According to r²SCAN+rVV10, a neutral P atom on N's site in clean (2×2)-reconstructed GaN(000-1) with gallium adatoms (1.05 nm² cell) has a mean length of the P atom's bonds to the host (in the top atomic layer (a site that bears an adatom)) of 2.34 Å, a d̄(P–host), top layer, threefold site of 2.26 Å, a ⟨d(P–host)⟩ for P in atomic layer 3 of 2.28 Å and a mean length of the P atom's bonds to the host in the fifth atomic layer of 2.21 Å.
According to r²SCAN+rVV10, a neutral P atom on N's site in clean InN(0001)-2×2 with In adatoms (1.30 nm² cell) (remark: includes a rearrangement of the surface) has an average P bond length to host neighbours, 4th atomic layer of 2.58 Å.